Calculated properties

With MACE-MPA-0 (machine-learned potential), we obtain for Fe4Ni3 (C2/m, No. 12) a shear modulus (Hill average) of 50.49 GPa, a Young's modulus (Hill average) of 138.9 GPa, a Poisson's ratio (Hill average) of 0.376, a longitudinal speed of sound in a polycrystal of 5.566 km/s, a transverse speed of sound in a polycrystal of 2.485 km/s and an elastic Debye temperature of 368.8 K. With PET-MAD-S 1.6 (machine-learned potential), we obtain for ScCu2N2I (P-6m2, No. 187) a shear modulus (Hill average) of 35.25 GPa, a Young's modulus (Hill average) of 95.75 GPa, an elastic constant C11 of 172.3 GPa, an elastic constant C12 of 102.2 GPa, an elastic constant C13 of 69.87 GPa and an elastic constant C33 of 185.0 GPa. With SevenNet-0+D3(BJ) (machine-learned potential), we obtain for Sb2STe2 (R3m, No. 160) a shear modulus (Hill average) of 5.91 GPa, a Young's modulus (Hill average) of 16.76 GPa, an elastic constant C11 of 54.44 GPa, an elastic constant C12 of 32.75 GPa, an elastic constant C13 of 28.66 GPa and an elastic constant C33 of 34.29 GPa. Calculations on Hf3ZrCN3 (R3m, No. 160) with PET-OMAD-S (machine-learned potential) yield a shear modulus (Hill average) of 156.2 GPa, a Young's modulus (Hill average) of 387.8 GPa, an elastic constant C11 of 447.4 GPa, an elastic constant C12 of 134.4 GPa, an elastic constant C13 of 169.1 GPa and an elastic constant C33 of 406.6 GPa.